{"formula": "SnGeAs2Se2", "sg": "Pnna", "xc": "rVV10", "remark": "doubtful", "direction-averaged hole mass mh (harmonic mean) [m0]": 0.566}
{"formula": "PdCsBr₃", "sg": "C2/m, monoclinic", "xc": "MVS", "direction-averaged hole mass mh (harmonic mean) [m0]": 2.369}
{"formula": "Rb2OsO2F4", "sg": "C2/m", "xc": "DFT-LDA", "remark": "doubtful", "direction-averaged hole mass mh (harmonic mean) [m0]": 8.987}
{"formula": "TaMg₂N₃", "sg": "C2/m, monoclinic", "xc": "r²SCAN", "direction-averaged hole mass mh (harmonic mean) [m0]": 0.518, "structural energy difference relative to the C2/c form [meV atom⁻¹]": -1.73}